α-cristobalite SiO2(101) with 4.9 single silanols per nm², etch step (*O)2(*S)SiF + HF(g) + NH3(g) → (*O)2SiF2 + *SH + NH3(g) (HF breaking the Si-S back bond, with NH3 as the proton's relay; S in place of one of the site's O neighbours), 1.63 nm² cell; rev-vdW-DF2//r²SCAN+rVV10 (remark: r2SCAN+rVV10 missed its lab check on barriers); transition-state energy (relative to the separated reactants) -0.43 eV; reverse barrier (from the adsorbed products) 0.27 eV